DFT results

Crystal, Symmetry, Functional, V/N [Å³ per atom]
CaCdZn, No. 187, r2SCAN, 23.7
ThCuTlPo3, No. 63, r2SCAN+rVV10, 33.5